Computed values

crystal & symmetry & system & method & remark & result \\
\hline
alpha-quartz O2Si & P3221 & cadmium on the silicon site, charge -1, spin 1/2, about C1 symmetry, nucleus: O with 2 Si at 1.60 to 1.62 Å, 2.55 Å from the atom with the most spin & DD-PBE0 on HSE06 geometries & - & ¹⁷O A_iso -5.74 MHz; axial component of the ¹⁷O hyperfine tensor, (A∥ − A_iso)/2 -8.04 MHz; nuclear quadrupole coupling constant of ¹⁷O -5.46 MHz; net spin within the atom's Voronoi cell 0.039 electrons \\
MgO & Fm-3m & Sc on Mg's site next to a vacancy of Mg, charge 0, spin 1/2, about Cs symmetry, nucleus: O with 6 Mg at 2.08 to 2.14 Å, 2.93 Å from the atom with the most spin & HSE06 hybrid DFT & HSE06, which gave the structure, may spread the hole too far & ¹⁷O A_iso -2.41 MHz; axial component of the ¹⁷O hyperfine tensor, (A∥ − A_iso)/2 -5.46 MHz; nuclear quadrupole coupling constant of ¹⁷O -0.77 MHz; ηQ 0.56; net spin within the atom's Voronoi cell 0.030 electrons; atomic s spin population ρs (PAW sphere) 0.001 electrons \\
monoclinic HfO2 & - & yttrium on the hafnium site adjacent to lutetium on the hafnium site, charge -1, spin 1/2, about C1 symmetry, nucleus: O with 1 Hf at 2.10 Å, 1 Lu at 2.24 Å and 1 Y at 2.34 Å, with the most spin & HSE06 hybrid DFT & this charge is never the stable one & ¹⁷O A_iso -42.2 MHz; axial component of the ¹⁷O hyperfine tensor, (A∥ − A_iso)/2 -122 MHz; nuclear quadrupole coupling constant of ¹⁷O -15.1 MHz; ηQ 0.19; net spin within the atom's Voronoi cell 0.832 electrons; atomic s spin population ρs (PAW sphere) 0.011 electrons \\
Si2N2O & Cmc21 & N on O's site next to O on N's site, charge +1, spin 1/2, about C1 symmetry, nucleus: O with 3 Si at 1.77 to 1.79 Å, part of the defect, 2.86 Å from the atom with the most spin & HSE06 hybrid DFT & - & ¹⁷O A_iso 3.25 MHz; axial component of the ¹⁷O hyperfine tensor, (A∥ − A_iso)/2 -0.11 MHz; nuclear quadrupole coupling constant of ¹⁷O 6.50 MHz; ηQ 0.05; net spin within the atom's Voronoi cell -0.002 electrons; l = 1 component of the spin population in the atom's PAW sphere -0.001 electrons \\
monoclinic ZrO2 & P21/c & Ta on Zr's site next to Y on Zr's site, charge -1, spin 1/2, about C1 symmetry, nucleus: O with 1 Zr at 2.01 Å, 1 Ta at 2.03 Å and 1 Y at 2.29 Å, 2.03 Å from the atom with the most spin & DD-PBE0 on HSE06 geometries & - & ¹⁷O A_iso 5.02 MHz; axial component of the ¹⁷O hyperfine tensor, (A∥ − A_iso)/2 -2.56 MHz; nuclear quadrupole coupling constant of ¹⁷O -1.75 MHz; net spin within the atom's Voronoi cell 0.033 electrons \\
HfZrO4 & Pc & Ta on Hf's site next to Y on Zr's site, polar orthorhombic phase, Hf and Zr in alternate (001) planes, charge -1, spin 1/2, about C1 symmetry, nucleus: O with 1 Ta at 2.09 Å, 2 Zr at 2.13 to 2.25 Å and 1 Hf at 2.28 Å, 2.09 Å from the atom with the most spin & r2SCAN on HSE06 geometries & in a test radical the isotropic part was over 25% off the all-electron value & ¹⁷O A_iso -0.34 MHz; axial component of the ¹⁷O hyperfine tensor, (A∥ − A_iso)/2 -2.39 MHz \\
cubic Y2O3 & Ia-3 & Zr on Y's site next to a vacancy of Y, charge -1, spin 1/2, on the Y site with 6 O at a mean 2.28 Å and the Y site with 6 O at a mean 2.28 Å, about C1 symmetry, nucleus: O with 4 Y at 2.26 to 2.32 Å, 2.79 Å from the atom with the most spin & r2SCAN on HSE06 geometries & this charge is never the stable one; in a test radical the isotropic part was over 25% off the all-electron value & ¹⁷O A_iso -9.62 MHz; axial component of the ¹⁷O hyperfine tensor, (A∥ − A_iso)/2 -9.98 MHz \\
tetragonal O3SrTi & - & nickel on the titanium site, charge -1, spin 1/2, about C1 symmetry, nucleus: O with 1 Ti at 1.84 Å, 1 Ni at 2.05 Å and 4 Sr at 2.66 to 2.76 Å, 2.05 Å from the atom with the most spin, mean of 2 alike & PBEsol on HSE06 geometries & some of the distortion may be the host's own & ¹⁷O A_iso -63.6 MHz; axial component of the ¹⁷O hyperfine tensor, (A∥ − A_iso)/2 -15.5 MHz; nuclear quadrupole coupling constant of ¹⁷O -1.78 MHz; net spin within the atom's Voronoi cell 0.096 electrons \\
corundum (Al2O3) & - & silicon on the aluminum site adjacent to magnesium on the aluminum site, charge -1, spin 1/2, about C1 symmetry, nucleus: O with 3 Al at 1.79 to 1.92 Å, 2.35 Å from the atom with the most spin & HSE06 hybrid DFT & this charge is never the stable one & ¹⁷O A_iso -108 MHz; axial component of the ¹⁷O hyperfine tensor, (A∥ − A_iso)/2 -13.3 MHz; nuclear quadrupole coupling constant of ¹⁷O 2.60 MHz; ηQ 0.77; net spin within the atom's Voronoi cell 0.097 electrons; atomic s spin population ρs (PAW sphere) 0.012 electrons \\
zircon-type HfO4Si & - & nitrogen on the oxygen site adjacent to nitrogen on the oxygen site, charge -1, spin 1/2, about C1 symmetry, nucleus: O with 1 Si at 1.63 Å and 2 Hf at 2.12 to 2.25 Å, 2.81 Å from the atom with the most spin & DD-PBE0 on HSE06 geometries & this charge is never the stable one & ¹⁷O A_iso -3.58 MHz; axial component of the ¹⁷O hyperfine tensor, (A∥ − A_iso)/2 -2.77 MHz; net spin within the atom's Voronoi cell 0.014 electrons \\
β-Ga2O3 & C2/m & Ca on Ga's site next to Fe on Ga's site, charge +1, spin 3/2, on the Ga site with 6 O at a mean 2.00 Å and the Ga site with 6 O at a mean 2.00 Å, about C1 symmetry, nucleus: O with 1 Fe at 1.74 Å, 1 Ga at 1.92 Å and 1 Ca at 2.28 Å, 1.74 Å from the atom with the most spin & HSE06 hybrid DFT & the ground state is unsure & ¹⁷O A_iso -11.7 MHz; axial component of the ¹⁷O hyperfine tensor, (A∥ − A_iso)/2 10.2 MHz; nuclear quadrupole coupling constant of ¹⁷O -7.05 MHz; ηQ 0.14; net spin within the atom's Voronoi cell 0.200 electrons; atomic s spin population ρs (PAW sphere) 0.005 electrons \\
ZrSiO4 & I41/amd & vacancy of Si, charge 0, spin 1, about C1 symmetry, nucleus: O with 1 O at 1.20 Å and 2 Zr at 2.46 to 2.68 Å, 1.2 Å from the atom with the most spin & HSE06 hybrid DFT & a lower, rearranged state exists; the state is in doubt & ¹⁷O A_iso -34.1 MHz; axial component of the ¹⁷O hyperfine tensor, (A∥ − A_iso)/2 38.0 MHz; nuclear quadrupole coupling constant of ¹⁷O -10.1 MHz; ηQ 0.23; net spin within the atom's Voronoi cell 0.818 electrons; atomic s spin population ρs (PAW sphere) 0.012 electrons \\
rutile TiO2 & P42/mnm & Ru on Ti's site, charge +1, spin 3/2, about D2h symmetry, nucleus: O with 1 Ru at 1.93 Å and 2 Ti at 2.00 to 2.02 Å, 1.93 Å from the atom with the most spin, mean of 4 alike & HSE06 hybrid DFT & - & ¹⁷O A_iso -3.67 MHz; axial component of the ¹⁷O hyperfine tensor, (A∥ − A_iso)/2 4.92 MHz; nuclear quadrupole coupling constant of ¹⁷O -3.62 MHz; ηQ 0.74; net spin within the atom's Voronoi cell 0.155 electrons; atomic s spin population ρs (PAW sphere) 0.002 electrons \\
rutile GeO2 & P42/mnm & Mo on Ge's site, charge +1, spin 1/2, about D2h symmetry, nucleus: O with 3 Ge at 1.88 to 1.92 Å, 3.45 Å from the atom with the most spin, mean of 4 alike & PBEsol on HSE06 geometries & - & ¹⁷O A_iso -5.95 MHz; axial component of the ¹⁷O hyperfine tensor, (A∥ − A_iso)/2 -1.23 MHz; nuclear quadrupole coupling constant of ¹⁷O 7.90 MHz; net spin within the atom's Voronoi cell 0.007 electrons \\
wurtzite AlN & P63mc & O on N's site next to Sc on Al's site, charge 0, spin 1/2, about C1 symmetry, nucleus: O with 3 Al at 1.84 to 1.96 Å and 1 Sc at 2.14 Å, part of the defect, 2.14 Å from the atom with the most spin & r2SCAN on HSE06 geometries & in a test radical the isotropic part was over 25% off the all-electron value & ¹⁷O A_iso -67.5 MHz; axial component of the ¹⁷O hyperfine tensor, (A∥ − A_iso)/2 -7.27 MHz \\
B4 OZn & - & gallium on the zinc site adjacent to silver on the zinc site, charge +1, spin 1/2, about C1 symmetry, nucleus: O with 4 Zn at 1.97 to 2.02 Å, 3.04 Å from the atom with the most spin & HSE06 hybrid DFT & - & ¹⁷O A_iso -8.65 MHz; axial component of the ¹⁷O hyperfine tensor, (A∥ − A_iso)/2 -2.42 MHz; nuclear quadrupole coupling constant of ¹⁷O 0.30 MHz; ηQ 0.25; net spin within the atom's Voronoi cell 0.015 electrons; atomic s spin population ρs (PAW sphere) 0.001 electrons \\
A-type La2O3 & - & oxygen monovacancy adjacent to hafnium on the lanthanum site, charge -2, spin 3/2, on the O site with 4 La at a mean 2.39 Å, about C3v symmetry, nucleus: O with 4 La at 2.35 to 2.48 Å, 5.89 Å from the atom with the most spin & HSE06 hybrid DFT & the ground state is unsure & ¹⁷O A_iso -2.24 MHz; axial component of the ¹⁷O hyperfine tensor, (A∥ − A_iso)/2 -0.23 MHz; nuclear quadrupole coupling constant of ¹⁷O -0.68 MHz; ηQ 0.00; net spin within the atom's Voronoi cell 0.007 electrons; atomic s spin population ρs (PAW sphere) 0.001 electrons \\